According to r²SCAN+D3(BJ)-ATM, ordered Cd₀.₂Zn₀.₈S₀.₆Te₀.₄ [Imm2] has a calculated direct gap E_g,dir of 1.283 eV. At the HSE06 level, the Cu₂Zn₃ (100) surface [Fdd2] (slab thickness = 8.7 Å) shows a density of states N(E) averaged over approximately E_F ± 0.2 eV of 0.259 states/eV per atom. According to r²SCAN+rVV10, the CoNi₃Cu₂ (110) surface [P4mm] (slab thickness = 7.0 Å) has a density of states N(E) averaged over approximately E_F ± 0.2 eV of 0.849 states/eV per atom and a maximum atom-resolved spin moment of 2.096 Bohr magnetons. According to PBEsol, LaCo2Ga5 [Immm] has a density of states N(E) averaged over approximately E_F ± 0.2 eV of 0.525 states/eV per atom.